Simulation summary

When hexagonal SrBi4Si3O13 in No. 173 is calculated with DFT (r2SCAN), the clamped-ion dielectric permittivity ε(∞) is 4.23, the ε_0 − ε_∞ is 20.7, the refraction index is 2.06, the refractive index anisotropy (Δn) is 0.060, the below-bandgap Fresnel reflectance is 0.120 and the electronic polarisability is 36.2 Å³ per formula unit. When monoclinic thallium aluminum bromide (TlAlBr4) in No. 13 is calculated with hybrid DFT (HSE06), the clamped-ion dielectric permittivity ε(∞) is 3.32, the refraction index is 1.82, the refractive index anisotropy (Δn) is 0.032, the below-bandgap Fresnel reflectance is 0.085 and the electronic polarisability is 20.7 Å³ per formula unit. When triclinic TmWO4Cl in No. 2 is calculated with DFT (r2SCAN), the clamped-ion dielectric permittivity ε(∞) is 3.40, the ε_0 − ε_∞ is 4.95, the refraction index is 1.84, the refractive index anisotropy (Δn) is 0.066, the below-bandgap Fresnel reflectance is 0.088 and the electronic polarisability is 12.5 Å³ per formula unit. When monoclinic SmTiO3Cl in No. 12 is calculated with DFT (r2SCAN), the clamped-ion dielectric permittivity ε(∞) is 4.29, the ε_0 − ε_∞ is 32.2, the refraction index is 2.07, the refractive index anisotropy (Δn) is 0.108, the below-bandgap Fresnel reflectance is 0.122 and the electronic polarisability is 11.6 Å³ per formula unit. When monoclinic bismuth cobalt manganese oxide (Bi2CoMnO6) in No. 15 is calculated with r2SCAN+U and PBEsol+U, the clamped-ion dielectric permittivity ε(∞) is 9.32, the ε_0 − ε_∞ is 37.3, the refraction index is 3.05, the refractive index anisotropy (Δn) is 0.130, the below-bandgap Fresnel reflectance is 0.256 and the electronic polarisability is 20.9 Å³ per formula unit. When triclinic gallium selenide (GaSe2) in No. 2 is calculated with r2SCAN and r2SCAN+rVV10, the clamped-ion dielectric permittivity ε(∞) is 6.82, the ε_0 − ε_∞ is 2.94, the refraction index is 2.61, the refractive index anisotropy (Δn) is 0.381, the below-bandgap Fresnel reflectance is 0.199 and the electronic polarisability is 12.1 Å³ per formula unit. When orthorhombic rubidium sulfide (Rb2S5) in No. 19 is calculated with r2SCAN and r2SCAN+rVV10, the clamped-ion dielectric permittivity ε(∞) is 3.94, the ε_0 − ε_∞ is 2.29, the refraction index is 1.98, the refractive index anisotropy (Δn) is 0.139, the below-bandgap Fresnel reflectance is 0.109 and the electronic polarisability is 23.0 Å³ per formula unit. When Rb4Mg3H10 in Cmce is calculated with DFT (r2SCAN), the clamped-ion dielectric permittivity ε(∞) is 2.96, the ε_0 − ε_∞ is 5.31, the refraction index is 1.72, the refractive index anisotropy (Δn) is 0.016, the below-bandgap Fresnel reflectance is 0.070 and the electronic polarisability is 26.7 Å³ per formula unit.